First-principles data

compound	symmetry	case	functional	remark	result
CH3CH2OH* → CH3CH2O* + H* on acac-precovered Ir(111) (3.1 acac/nm²)	-	1.61 nm² cell, acac: acetylacetonate	harmonic transition-state theory on RPBE//rev-vdW-DF2	the layer has a lower arrangement that the search missed; the layer rearranges into a lower form than its reference; the search may have missed a lower arrangement of the layer; any barrier to entering the layer is left out	log10 of the reactive uptake coefficient at 300 °C, excluding site blocking by the layer -21.0
AlRu	Pm-3m, no. 221	F atom adsorption on the (110) surface, F at the terrace centre of unreconstructed vicinal (5 4 -1) (terraces 10.9 Å, step line [1-11]), one F every 10.3 Å of step, coordination 2 Al + 1 Ru, all of the terrace	r²SCAN+rVV10 on rescaled PBEsol geometries	not checked against measurements; run without spin, though a magnetic state may lie lower	energy relative to the most stable terrace site 0.02 eV
pseudomorphic Al0.25Ga0.75As on GaAs(001)	-	Ga on As's site (charge -1; spin moment 1 μB; 4.9 Å into the Al0.25Ga0.75As from the interface; nearest its centre are Ga at 0.0 Å, Ga at 2.4 Å and Al at 2.4 Å) in a stack	PBEsol on HSE06 geometries	atoms' shifts narrowly missed their lab check; one small model of the interface; the alloy is an ordered stand-in; not converged with the cell's size	defect-induced As 3d core-level binding energy shift (initial-state approximation, single atom at 4.1 Å from the defect centre, lower-valued of 2 groups there) -0.30 eV; initial-state contribution to the defect-induced As 3d binding-energy shift ΔE_B, averaged over 4 atoms 4.1 Å from the defect center (algebraically higher of 2 distinct shifts at that distance) -0.23 eV
cubic Dy2O3	-	Br_O center	HSE06	a lower state may be missing; the host's gap may be too narrow; this method missed its lab check; 4f levels left out	(0/+) thermodynamic transition level above the valence band edge 4.74 eV; (0/+) thermodynamic transition level below the conduction band edge 0.73 eV